Calculated properties

compound  space group  functional  result
TaV2PtN  P4/mmm  r2SCAN  EFG V_zz (Ta) -28.7 ×10²¹ V/m²; asymmetry parameter η of the Ta EFG tensor 0.11; Ta quadrupolar coupling constant C_Q (absolute value) 2198 MHz; highest Ta NQR frequency 470 MHz; EFG V_zz (V) -5.37 ×10²¹ V/m²; asymmetry parameter η of the V EFG tensor 0.56
UNI  P4/nmm  r²SCAN+rVV10  EFG V_zz (N) 0.06 ×10²¹ V/m²; asymmetry parameter η of the N EFG tensor 0.00; N quadrupolar coupling constant C_Q (absolute value) 0.031 MHz; highest N NQR frequency 0.023 MHz; EFG V_zz (I) -2.31 ×10²¹ V/m²; asymmetry parameter η of the I EFG tensor 0.00
rhombohedral ordered Mg0.75Zn0.25O  R-3m  r2SCAN  EFG V_zz (Zn) -0.54 ×10²¹ V/m²; asymmetry parameter η of the Zn EFG tensor 0.00; Zn quadrupolar coupling constant C_Q (absolute value) 1.59 MHz; highest Zn NQR frequency 0.478 MHz
Ag2SeCl  P21/c  r2SCAN  EFG V_zz (Se) 47.3 ×10²¹ V/m²; asymmetry parameter η of the Se EFG tensor 0.19; EFG V_zz (Cl) -7.53 ×10²¹ V/m²; asymmetry parameter η of the Cl EFG tensor 0.27; Cl quadrupolar coupling constant C_Q (absolute value) 14.9 MHz; highest Cl NQR frequency 7.53 MHz
BaGeMoO5  C2/c  r²SCAN+U  EFG V_zz (Ba) 14.5 ×10²¹ V/m²; asymmetry parameter η of the Ba EFG tensor 0.16; Ba quadrupolar coupling constant C_Q (absolute value) 82.9 MHz; highest Ba NQR frequency 41.6 MHz; EFG V_zz (Ge) 1.49 ×10²¹ V/m²; asymmetry parameter η of the Ge EFG tensor 0.07
orthorhombic BaIr5Si3  Cmcm  r2SCAN  EFG V_zz (Ba) -3.17 ×10²¹ V/m²; asymmetry parameter η of the Ba EFG tensor 0.86; Ba quadrupolar coupling constant C_Q (absolute value) 18.1 MHz; highest Ba NQR frequency 10.1 MHz
orthorhombic CsZnI3  Cmc21  r²SCAN+rVV10  EFG V_zz (Cs) 2.89 ×10²¹ V/m²; asymmetry parameter η of the Cs EFG tensor 0.19; Cs quadrupolar coupling constant C_Q (absolute value) 0.240 MHz; highest Cs NQR frequency 0.051 MHz; EFG V_zz (Zn) -2.79 ×10²¹ V/m²; asymmetry parameter η of the Zn EFG tensor 0.37
monoclinic KF·4H2O  P21/c  r²SCAN+rVV10  EFG V_zz (K) 0.86 ×10²¹ V/m²; asymmetry parameter η of the K EFG tensor 0.65; K quadrupolar coupling constant C_Q (absolute value) 1.26 MHz; highest K NQR frequency 0.672 MHz; EFG V_zz (F) 0.42 ×10²¹ V/m²; asymmetry parameter η of the F EFG tensor 0.89
tetragonal Sc4AsSe3  I4/mmm  r2SCAN  EFG V_zz (As) -3.80 ×10²¹ V/m²; asymmetry parameter η of the As EFG tensor 0.00; As quadrupolar coupling constant C_Q (absolute value) 28.6 MHz; highest As NQR frequency 14.3 MHz
tetragonal WAlGe  I4mm  r2SCAN  EFG V_zz (W) -4.64 ×10²¹ V/m²; asymmetry parameter η of the W EFG tensor 0.00; EFG V_zz (Al) -1.63 ×10²¹ V/m²; asymmetry parameter η of the Al EFG tensor 0.00; Al quadrupolar coupling constant C_Q (absolute value) 5.76 MHz; highest Al NQR frequency 1.73 MHz
monoclinic CsCuPaTe4  P21/m  r²SCAN+rVV10  EFG V_zz (Cs) 3.61 ×10²¹ V/m²; asymmetry parameter η of the Cs EFG tensor 0.14; Cs quadrupolar coupling constant C_Q (absolute value) 0.299 MHz; highest Cs NQR frequency 0.064 MHz; EFG V_zz (Cu) -3.24 ×10²¹ V/m²; asymmetry parameter η of the Cu EFG tensor 0.42
tetragonal MnGaRuO6  P42nm  r²SCAN+U  EFG V_zz (Mn) -1.19 ×10²¹ V/m²; asymmetry parameter η of the Mn EFG tensor 0.20; Mn quadrupolar coupling constant C_Q (absolute value) 9.46 MHz; highest Mn NQR frequency 2.82 MHz; EFG V_zz (Ga) -2.11 ×10²¹ V/m²; asymmetry parameter η of the Ga EFG tensor 0.13
PdC6N4H8Cl2  P-1  r²SCAN+rVV10  EFG V_zz (Cl) 18.6 ×10²¹ V/m²; asymmetry parameter η of the Cl EFG tensor 0.16; Cl quadrupolar coupling constant C_Q (absolute value) 36.8 MHz; highest Cl NQR frequency 18.5 MHz
orthorhombic Ca4PdZn3  Pmm2  r2SCAN  EFG V_zz (Pd) -4.79 ×10²¹ V/m²; asymmetry parameter η of the Pd EFG tensor 0.79; Pd quadrupolar coupling constant C_Q (absolute value) 76.4 MHz; highest Pd NQR frequency 20.9 MHz
Ba2Co2Ge2C  P-1  r2SCAN  EFG V_zz (Ba) -5.95 ×10²¹ V/m²; asymmetry parameter η of the Ba EFG tensor 0.90; Ba quadrupolar coupling constant C_Q (absolute value) 34.0 MHz; highest Ba NQR frequency 19.2 MHz; EFG V_zz (Co) 4.94 ×10²¹ V/m²; asymmetry parameter η of the Co EFG tensor 0.32
tetragonal AgHg2BSe4  I-4  r²SCAN+rVV10  EFG V_zz (Se) 18.2 ×10²¹ V/m²; asymmetry parameter η of the Se EFG tensor 0.86
triclinic Nb12MoO33  P1  r2SCAN  EFG V_zz (Mo) 7.28 ×10²¹ V/m²; asymmetry parameter η of the Mo EFG tensor 0.15; Mo quadrupolar coupling constant C_Q (absolute value) 3.88 MHz; highest Mo NQR frequency 1.16 MHz
monoclinic Mg2Au4Sn  C2/m  r2SCAN  EFG V_zz (Sn) 4.60 ×10²¹ V/m²; asymmetry parameter η of the Sn EFG tensor 0.78
monoclinic HfS2 (hafnium(IV) sulfide)  P21/m  r2SCAN  EFG V_zz (Hf) -11.0 ×10²¹ V/m²; asymmetry parameter η of the Hf EFG tensor 0.51; Hf quadrupolar coupling constant C_Q (absolute value) 896 MHz; highest Hf NQR frequency 187 MHz
BaNi2Si  Pmmn  r2SCAN  EFG V_zz (Ba) -20.7 ×10²¹ V/m²; asymmetry parameter η of the Ba EFG tensor 0.16; Ba quadrupolar coupling constant C_Q (absolute value) 118 MHz; highest Ba NQR frequency 59.2 MHz; EFG V_zz (Ni) 5.76 ×10²¹ V/m²; asymmetry parameter η of the Ni EFG tensor 0.23
tetragonal Sc3Ga2  P4/mbm  r2SCAN  EFG V_zz (Ga) -4.36 ×10²¹ V/m²; asymmetry parameter η of the Ga EFG tensor 0.32; Ga quadrupolar coupling constant C_Q (absolute value) 18.0 MHz; highest Ga NQR frequency 9.16 MHz
Nb2Mo2C3  C2/m  r2SCAN  EFG V_zz (Nb) 5.51 ×10²¹ V/m²; asymmetry parameter η of the Nb EFG tensor 0.37; Nb quadrupolar coupling constant C_Q (absolute value) 42.6 MHz; highest Nb NQR frequency 7.02 MHz; EFG V_zz (Mo) -7.09 ×10²¹ V/m²; asymmetry parameter η of the Mo EFG tensor 0.03
hexagonal PuGa2  P6/mmm  r2SCAN  EFG V_zz (Ga) 3.04 ×10²¹ V/m²; asymmetry parameter η of the Ga EFG tensor 0.00; Ga quadrupolar coupling constant C_Q (absolute value) 12.5 MHz; highest Ga NQR frequency 6.27 MHz
K2NbCl6  P4/mnc  r²SCAN+rVV10  EFG V_zz (K) 1.05 ×10²¹ V/m²; asymmetry parameter η of the K EFG tensor 0.15; K quadrupolar coupling constant C_Q (absolute value) 1.53 MHz; highest K NQR frequency 0.769 MHz; EFG V_zz (Nb) 12.9 ×10²¹ V/m²; asymmetry parameter η of the Nb EFG tensor 0.33
Fr2AuSbCl6  Fm-3m  r²SCAN+rVV10  EFG V_zz (Fr) 0.00 ×10²¹ V/m²; EFG V_zz (Au) 0.00 ×10²¹ V/m²; EFG V_zz (Sb) 0.00 ×10²¹ V/m²; EFG V_zz (Cl) 15.8 ×10²¹ V/m²; asymmetry parameter η of the Cl EFG tensor 0.00; Cl quadrupolar coupling constant C_Q (absolute value) 31.2 MHz
tetragonal RbNa2MoO4  I-42m  r²SCAN+U  EFG V_zz (O) -3.70 ×10²¹ V/m²; asymmetry parameter η of the O EFG tensor 0.57; O quadrupolar coupling constant C_Q (absolute value) 2.29 MHz; highest O NQR frequency 0.650 MHz
tetragonal VNi14Ga  P4/mmm  r2SCAN  EFG V_zz (V) -1.16 ×10²¹ V/m²; asymmetry parameter η of the V EFG tensor 0.00; V quadrupolar coupling constant C_Q (absolute value) 1.45 MHz; highest V NQR frequency 0.312 MHz; EFG V_zz (Ga) -0.02 ×10²¹ V/m²
hexagonal Y3CuAl3Sn2  P-62m  r2SCAN  EFG V_zz (Y) 1.46 ×10²¹ V/m²; asymmetry parameter η of the Y EFG tensor 0.38; EFG V_zz (Cu) -1.47 ×10²¹ V/m²; asymmetry parameter η of the Cu EFG tensor 0.00; Cu quadrupolar coupling constant C_Q (absolute value) 7.83 MHz; highest Cu NQR frequency 3.92 MHz
triclinic C8H8NO9Pr  P-1  r²SCAN+rVV10  EFG V_zz (N) -3.47 ×10²¹ V/m²; asymmetry parameter η of the N EFG tensor 0.71; N quadrupolar coupling constant C_Q (absolute value) 1.71 MHz; highest N NQR frequency 1.59 MHz
C19H12INO  P21  r²SCAN+rVV10  EFG V_zz (O) 25.2 ×10²¹ V/m²; asymmetry parameter η of the O EFG tensor 0.59; O quadrupolar coupling constant C_Q (absolute value) 15.6 MHz; highest O NQR frequency 4.42 MHz; EFG V_zz (N) 3.02 ×10²¹ V/m²; asymmetry parameter η of the N EFG tensor 0.19
rhombohedral CaY2BiO6  R3  r2SCAN  EFG V_zz (Ca) 1.79 ×10²¹ V/m²; asymmetry parameter η of the Ca EFG tensor 0.00; Ca quadrupolar coupling constant C_Q (absolute value) 1.77 MHz; highest Ca NQR frequency 0.379 MHz; EFG V_zz (Bi) -2.85 ×10²¹ V/m²; asymmetry parameter η of the Bi EFG tensor 0.00
monoclinic Y5Pd2  C2/c  r2SCAN  EFG V_zz (Pd) 11.2 ×10²¹ V/m²; asymmetry parameter η of the Pd EFG tensor 0.83; Pd quadrupolar coupling constant C_Q (absolute value) 178 MHz; highest Pd NQR frequency 48.4 MHz